Calculated properties

| crystal | space group | system | functional | remark | result |
|---|---|---|---|---|---|
| α-cristobalite SiO2(101) with 4.9 single silanols per nm² | - | reaction O-Fe(C5H5)* + H2O + H2O → O-Fe(OH)* + CpH + H2O (co-reactant's ligand exchange; following O-H* + FeCp2 → O-Fe(C5H5)* + CpH; the grafted Fe is bonded to one O and one OH of the surface), 1.63 nm² cell | transition-state theory on rev-vdW-DF2//r2SCAN+rVV10 | r2SCAN+rVV10 missed its lab check on barriers; the products lie above the transition state | log10(k/s⁻¹) from the adsorbed state at 100 °C 0.6; log10(k/s⁻¹) from the adsorbed state at 200 °C 3.0; log10(k/s⁻¹) from the adsorbed state at 300 °C 4.6; log10(k/s⁻¹) from the adsorbed state at 400 °C 5.7 |
| monoclinic hafnium dioxide | No. 14 | (H_i–Mg_Hf) defect complex, net spin 1 μB at charge -2 and 0 μB at charge -3, in a metastable form at charge -2 | HISS + one-dimensional multiphonon theory with HSE06 coupling | one charge is never the lowest (negative U); the pair isn't bound at some charges; one vibration describes it poorly; the carrier changes its orbital on the way; such values missed their lab check badly, and real capture can be far faster | direct multiphonon electron capture cross-section at 300 K, charge state -2 3.6e-22 cm² |
| the aqueous cleavage of the Si-C bond of Si(OH)3-CH2Si(OH)3 (a cluster model of SiC or SiCO) by HF | - | 3 further explicit waters, etchant at 1 mol/L, associative path | PBE0-D3(BJ)/SMD//B3LYP-D4 | this method missed its lab check; the change with temperature is unreliable | per-bond log10 TST rate (rate in s⁻¹) for 1 M etchant at T = 80 °C -9.8 |
| cubic yttrium(III) oxide | - | (O_i–Ge_Y) defect complex, charge +1, C1 symmetry, atom: the defect's O, with 1 O, 1 Ge and 2 Y as neighbours | r²SCAN | - | single-atom spring constant k_max along the stiffest direction with all other atoms clamped 25.6 eV/Å²; on-site force constant along the intermediate principal axis (all other atoms fixed) 13.2 eV/Å²; self-force constant along the softest principal axis with the rest of the lattice frozen 3.33 eV/Å² |